crystal; space group; method; result
Mg4InPSe4; P3m1; r²SCAN+rVV10; formation enthalpy -1.22 eV per atom
Al2Co4HfMo; P4/mmm, #123; r2SCAN; "max. atomic moment 1.17 μB; volume magnetization μ_0M 0.44 T; abs((N_↑ − N_↓)/(N_↑ + N_↓)) at E_F 97 %; min(E_non-FM) − E_FM 110 meV per magnetic atom"